Task: estimate the ωB97X-D3(BJ) result for gaseous HBr⁺ (doublet, cation of: hydrogen bromide).
Answer: bromine–hydrogen distance 1.450 Å

Q: What does ωB97X-D3(BJ) give for the gas-phase abstraction SiH4 + Br → SiH3 + HBr?
A: The r(Br–H) for the bond formed in the second product is 1.42 Å, the MBO(Br–H) for the new bond in the second product is 0.99 and the Hirshfeld partial charge q(Br) in the second product is -0.10 e.

Task: estimate the ωB97X-D3(BJ) result for the gas-phase abstraction pathway from SiH2(CH3)2 + Br to SiH(CH3)2 + HBr.
Answer: r(Br–H) for the bond formed in the second product 1.42 Å, MBO(Br–H) for the new bond in the second product 0.99 and Hirshfeld partial charge q(Br) in the second product -0.10 e